compound; space group; theory; E_f [eV per atom]
SnZnSe2; Cm; WC; -0.41
ordered MoIn0.5Ga0.5O4; Imm2; r2SCAN+rVV10; -2.01
PdCuZn2; P4/mmm; rev-vdW-DF2; -0.31
TaNbRu4Rh2; P4/mmm; LDA; -0.30